Calculated properties

Within PBE0-D3(BJ)//ωB97X-D3(BJ), the entrance-channel complex for gas-phase formation of Mo(SiBrCl2)Br3 from MoBr4 and SiCl2 by insertion (spin multiplicity 3) (remark: not checked against measurements) is found to have an enthalpy at 298 K relative to the separated reactants of -40.5 kJ/mol.
Within r²SCAN, a Zn atom (bonded to 4 O; 2.94 Å from the defect) at an O vacancy holding two H (charge +2; as one H on metal and a hydroxyl; the missing O was bonded to 2 In and 2 Zn; nearest metals Zn at 1.9 Å, In at 2.4 Å, Zn at 2.7 Å, In at 2.7 Å and Zn at 3.1 Å) in amorphous In-Zn-O with In:Zn = 1:2 (remark: not checked against measurements; a learned potential made the glass; without the cell's charged background, about 0.2 eV higher per unit of positive charge; with the core hole its sign may differ) is found to have an initial-state Zn 1s binding-energy shift (relative to its element's mean in the defect-free film) of -0.04 eV and an initial-state Zn 1s binding-energy shift (relative to the same atom without the defect) of -0.05 eV.
An In atom (bonded to 6 O; to 5 O without the defect; 3.83 Å from the defect) at an O vacancy holding two H (charge 0; as two H on metals; the missing O was bonded to 2 In and 2 Ga; nearest metals Ga at 2.2 Å, Ga at 2.2 Å, In at 2.3 Å, In at 2.8 Å and In at 3.4 Å) in amorphous In-Ga-O with In:Ga = 1:1 was studied in HSE06 on r2SCAN geometries (remark: such values missed their lab check, which had only other elements; a learned potential made the glass), where its quadrupole coupling C_Q of ¹¹⁵In equals -411 MHz.
Within ωB97X-D3(BJ), the In(CH3)3 + CH3SH → In(CH3S)(CH3)2 + CH4 protolysis transition state in the gas phase (S = 0 pathway) is found to have a magnitude of the imaginary frequency of 1275 cm-1 and a total Hirshfeld charge on the first reactant's atoms of 0.02 e.